crystal & space group & system & functional & largest local spin magnetic moment μ$_{spin}$ [μ_B] \\
\hline
Mn$_4$O$_3$S$_3$ & R32 & (0001)-plane biaxial strain: -1.5% & DFT (r2SCAN) & 4.186 \\